Computed values

Compound & Case & Theory & Remark & Defect level (+2/+1) measured from the valence band edge of monoclinic ZrO$_2$ [eV] \\
\hline
interstitial O near the interface of monoclinic ZrO2(001) on amorphous SiO2 & 2.4 Å into the monoclinic ZrO2 from interface 1, bonded to 1 O at charge +2, bonded to 1 Si + 1 Zr at charge -2 & TASK & one site in one model; a metastable level in HSE06; includes a wider rearrangement of the stack; the defect moves or rebonds away from this site; not converged with the cell's size; its depth differs with its charge; the same calculation in HSE06 missed its lab check & 4.19 \\